ScInN2 (C2/m) / PBEsol / minimum distance from Sc to its nearest neighbors 2.225 angstrom / distance from Sc to its farthest first-shell neighbor 2.281 angstrom
Sc2AlGaO6 (Cm) / PBEsol / minimum distance from Sc to its nearest neighbors 1.955 angstrom / distance from Sc to its farthest first-shell neighbor 2.232 angstrom